{"compound": "InTaF₆", "space_group": "Fm3̄m, no. 225", "method": "SevenNet-l3i5 (machine-learned potential)", "remark": "without LO-TO splitting", "ω_max(Γ) [cm⁻¹]": 647}
{"compound": "titanium orthosilicate", "space_group": "I4̄, no. 82", "method": "WC", "remark": "doubtful", "conduction-band effective mass [mₑ]": 3.55}